Computed values

With DFT-PBEsol, we obtain for In4Ga2Sb5As in P3m1 (remark: without LO-TO splitting) a top zone-centre optical mode of 234 1/cm. Calculations on Hf2CN4 in P-3m1 (+1% uniaxial strain along [0001]) with PET-OMat-S (machine-learned potential) yield a cell volume per atom of 12.5 Å³ per atom.